Calculated properties

Q: What does HSE06 give for the (311) surface of L12 TiIr3 (Pm-3m) (6.9 Å film)?
A: The calculated band gap is 0.00 eV.

Task: estimate the HSE06 result for a (10$\bar{1}$0)-oriented film of SnAg$_6$Sr$_2$ (≈10-Å-thick layer with the outermost Ag substituted by Au, indices in the ordered crystal's lattice basis).
Answer: calculated band gap 0.00 eV